Computed values

Formula, Symmetry, System, Theory, Energy increase ΔE relative to the unsheared crystal at 42% shear strain [meV per atom], Energy increase ΔE relative to the unsheared crystal at 45.5% shear strain [meV per atom]
InP, F-43m, "ordered Cd-for-In substitution (1 per 8 In sites), F-43m In7CdP8 cell, zero net charge, (111)[11-2] shear deformation with all other strains free to relax", r²SCAN, 200.0, 225.0